Computed values

hybrid DFT (HSE06) run on Cs2Cd3Se4 (Ibam, #72) finished: average volume per atom = 33.6 Å³ per atom